First-principles data

## C$_{4}$Hf$_{2}$TaV$_{3}$ (space group C2, monoclinic)
WC results
remark: doubtful: it includes the strain energy of another functional's geometry
energy of mixing from HfV2C2 and HfTa2C2 in the Immm structure: 18.86 meV/atom